Simulation summary

formula & system & method & remark & electrostatic potential difference at -2 V/nm (above minus below, excluding the applied field's own drop) [mV] & electrostatic potential difference at -1 V/nm (above minus below, excluding the applied field's own drop) [mV] & electrostatic potential difference at -0.4 V/nm (above minus below, excluding the applied field's own drop) [mV] & electrostatic potential difference at 0 V/nm (above minus below, excluding the applied field's own drop) [mV] & electrostatic potential difference at 0.4 V/nm (above minus below, excluding the applied field's own drop) [mV] & electrostatic potential difference at 1 V/nm (above minus below, excluding the applied field's own drop) [mV] \\
\hline
CuInP2S6-type monolayer of CuGaP2S6 in its polar form & the polar form is taken with its dipole pointing up, in an applied vertical field D/ε0, positive upward, atoms held fixed, steps are vacuum above minus below, without the applied field's own drop & PBEsol & not checked against measurements & -583.0 & -71.8 & 235.0 & 439.4 & 643.8 & 950.5 \\
CuInP2S6-type monolayer of CuBiP2Se6 in its polar form & the polar form is taken with its dipole pointing up, in an applied vertical field D/ε0, positive upward, atoms held fixed, steps are vacuum above minus below, without the applied field's own drop & PBEsol & not checked against measurements & -804.4 & -239.8 & 98.8 & 324.6 & 550.3 & 889.0 \\